Computed values

| compound | case | functional | remark | result |
|---|---|---|---|---|
| unsupported 6-cation-layer (101) slab cleaved from ferroelectric o-ZrO₂ (Pca21) | P ∥ c, OH⁻(ads) on the P+ face and H⁺(ads) on the P− face, 1 of each per 37 Å² cell | r2SCAN+rVV10 | not checked against measurements; sensitive to the arrangement of H; the k-mesh can miss a band edge | χ (bulk CBM, P⁺ surface) 1.88 eV; bulk-based EA of the negatively polarized surface 1.89 eV |
| vacuum-separated HfO₂ (110) slab containing 7 cation layers and constructed from the monoclinic structure (space group P21/c) | unpassivated | HSE06 on r2SCAN+rVV10 geometries | not checked against measurements; the k-mesh can miss a band edge | bulk-referenced EA on the higher-vacuum-level side of the slab 1.28 eV; electron affinity from the bulk CBM at the surface with the lower vacuum level 1.22 eV |